Computed values

* tin molybdenum oxide SnMoO4 (I41md, No. 109), W-for-Mo substitution, 1 out of 4: r2SCAN (remark: not the ground state) cell length a 6.642 Å, cell length c 6.426 Å, average distance from the dopant site to its 6 nearest neighbors 1.988 Å, lattice volume change on a per-atom basis 0.311 %
* sodium titanium aluminum nitride NaTi15Al8N8 (P3m1, No. 156): BLYP density of states within about 0.4 eV of the Fermi energy 0.456 states/eV per atom
* C6 Mn2 N6 Ru1 (P-31m, No. 162), neutral Mn vacancy, 30-atom simulation cell: HSE06 (remark: doubtful) calculated max. energy gap near EF 2.346 eV
* Mg7In (C2/m), Zn substituting for In, 1 in 4: r2SCAN density of states within about 0.4 eV of the Fermi energy 0.382 states/eV per atom
* Ir1 La1 P1 Rh1 Sn1 (P4/nmm, No. 129), (100) facet, film 4.1 angstroms in thickness: PBEsol surface energy σ 1.21 J m⁻²
* scandium gallium aluminum nitride Sc2GaAl3N6 (P4mm, No. 99), In-for-Al substitution (site 3 of 3), 1 out of 12: OFR2 calculated max. energy gap near EF 0.922 eV, calculated HOMO-LUMO gap 0.922 eV
* Cs4Sb2O5 (Cm), neutral Cs vacancy (site 4 of 4), 44-atom cell, from the pure elements: TM (remark: doubtful: it includes the strain energy of another functional's geometry) formation energy E_f 3.72 eV
* PuPt intermetallic (Cmcm, No. 63), (001) facet, film 12.7 angstroms in thickness: PBEsol mean nearest-neighbour (NN) spacing 2.836 Å, distance between the top and bottom atomic planes of the slab 10.57 Å, smallest interatomic separation 2.805 Å
* cesium cadmium arsenide CsCdAs, (100)-oriented slab, film thickness ~9 Å, plane indexed on the ordered lattice, Sb replacing the outermost As atoms: PBEsol E_vac − E_CBM 2.63 eV
* ordered Sn0.2Si0.8C (Cm, No. 8), Al-for-Si substitution (site 1 of 4), 1 out of 12: PBEsol substitution energy E_sub 1.41 eV
* Sr2ScPt4Zn3 intermetallic (P-4m2, No. 115), neutral antisite Zn on the Sc sublattice, 40-atom simulation cell: HSE06 density of states within about 0.4 eV of the Fermi energy 0.309 states/eV per atom
* BaZn2AlSn intermetallic (I4mm, No. 107): rev-vdW-DF2 calculated E_gap 0.00 eV